Compound & Symmetry & Theory & Calculated energy gap [eV] \\
\hline
LuNi2Sb & P63/mmc & GGA-PBEsol & 0.00 \\
RbKAuP & Ama2 & PBE0 & 2.23 \\